r2SCAN run on La2MgGaS5 in Cmc21 finished: density of states at the Fermi level = 0.20 per eV per atom
r2SCAN run on Ni19Tb3B10 in C2/m finished: density of states at the Fermi level = 0.52 per eV per atom
r2SCAN run on CuMg3Y2 in P63/mmc finished: density of states at the Fermi level = 0.89 per eV per atom
r2SCAN run on Al2ZnCu4Zr in R-3m finished: density of states at the Fermi level = 0.37 per eV per atom
r2SCAN run on GaY7S5 in Cmcm finished: density of states at the Fermi level = 0.52 per eV per atom
r2SCAN run on InRu2NiSc4 in R-3m finished: density of states at the Fermi level = 0.39 per eV per atom
r2SCAN run on Ti2TeS2 in P21/m finished: density of states at the Fermi level = 0.39 per eV per atom
r2SCAN run on Nb2TaC2 in Immm finished: density of states at the Fermi level = 0.34 per eV per atom